Calculated properties

Stillinger-Weber (force field) predicts that Zn$_3$S$_2$Se (Imm2) (under biaxial strain of -3% in the (010) plane) has an average volume per atom of 20.3 Å³ per atom.